Simulation summary

When a Ga atom (neighbours O at 1.77, 1.86, 1.86 and 1.88 Å; nearest metal Ga at 3.02 Å) in amorphous InGaZnO4 with a low mass density of 5.53 g cm⁻³ (quenched structure 7, no defects) is calculated with LAK ΔSCF on r2SCAN geometries (remark: not checked against measurements; a learned potential made the glass), the core-level Ga 2p binding-energy shift (relative to its element's mean in the defect-free film) is -0.21 eV.
We ran HSE06 ΔSCF on r2SCAN+rVV10 geometries on a C atom (in C6H15O3Si; bonded to 3 H and C; one of 3 alike) of the adsorbed product of the step O-H* + Si(OEt)4 → O-Si(OEt)3* + EtOH on amorphous SiO2 with 4.1 OH per nm² (coverage 0.69 per nm²) (remark: its lab check passed, but had no case like this; one small patch, and a learned potential made the glass; the surface is metastable, as it has a lower form; the product may have lower forms) and found that its core-level C 1s binding energy (from the vacuum level of the adsorbate-free surface, calibrated to one measured line) is 290.33 eV.